Calculated properties

compound; system; functional; remark; result
In-Zn-O in the amorphous phase (In:Zn at. ratio 5:1); "In atom (bonded to 5 O; 3.64 Å from the defect) at an O vacancy (charge +2; the missing O was bonded to 2 In and 1 Zn; nearest metals Zn at 2.3 Å, In at 2.3 Å, In at 2.5 Å, Zn at 3.0 Å and Zn at 3.1 Å)"; r2SCAN; "such values missed their lab check, which had only other elements; a learned potential made the glass; the sign means little, as η is near 1"; "¹¹⁵In C_Q 151 MHz; quadrupolar asymmetry parameter ηQ 0.94"
a-InGaZnO (In:Ga:Zn = 3:1:1); "In atom (bonded to 6 O; to 5 O without the defect; 3.71 Å from the defect) at an O vacancy holding one H (charge -1; as H on metal; the missing O was bonded to 2 In and 1 Ga; nearest metals In at 2.0 Å, Ga at 2.2 Å, In at 2.3 Å, In at 3.4 Å and Ga at 3.6 Å)"; HSE06 on r2SCAN geometries; "such values missed their lab check, which had only other elements; a learned potential made the glass; metals trap two of the electrons, and in HSE06 such forms are almost never as stable as charge +1"; ¹¹⁵In C_Q 303 MHz
In-Ga-O in the amorphous phase (In:Ga at. ratio 3:1); "In atom (bonded to 5 O; 3.08 Å from the defect) at interstitial H (charge -1; as a hydroxyl; nearest metals In at 2.5 Å, Ga at 2.7 Å, In at 2.8 Å, In at 2.8 Å and In at 3.1 Å)"; r2SCAN; "such values missed their lab check, which had only other elements; a learned potential made the glass; metals trap two of the electrons, and in HSE06 such forms are almost never as stable as charge +1; the sign means little, as η is near 1"; "¹¹⁵In C_Q 169 MHz; quadrupolar asymmetry parameter ηQ 0.99"
In-Ga-O in the amorphous phase (In:Ga at. ratio 2:1); In atom (bonded to 6 O at 2.13 to 2.29 Å), defect-free, melt-quenched sample 6; LAK on r2SCAN geometries; "such values missed their lab check, which had only other elements; a learned potential made the glass"; ¹¹⁵In C_Q -94 MHz